First-principles data

PET-MAD-S 1.6 (machine-learned potential) gives CaY2SnN [P4/mmm] (remark: without LO-TO splitting) a highest optical phonon frequency at Γ of 390 cm⁻¹.
BLYP gives RhNaF₆ [#148] a net magnetic moment μ of 0.2 μB per atom.
HSE06 predicts that stannite ZnCu₂SiTe₄ (remark: doubtful: it includes the strain energy of another functional's geometry) has an E_f of -0.3 eV/atom.
r2SCAN50 predicts that copper(I) selenide [#96] (on the lattice of Cu2S) has a computed direct gap Eg,dir of 3.756 eV. As measured, unstrained Cu2Se (fluorite, Fm-3m) has a band gap of 1.2 eV (300 K, direct, uncertain).